Simulation summary

We ran harmonic transition-state theory on RPBE//rev-vdW-DF2 on the reaction (Cp)* → cyclo[CCHCHCHCH]* + H* on Mo(111) and found that its log10 of the forward rate constant in s⁻¹ (200 °C) is 2.9, its log10 of the forward rate constant in s⁻¹ (300 °C) is 4.6, its log10 of the forward rate constant in s⁻¹ (400 °C) is 5.8 and its log10 of the backward rate constant in s⁻¹ (300 °C, per site at unit coverages) is 4.3.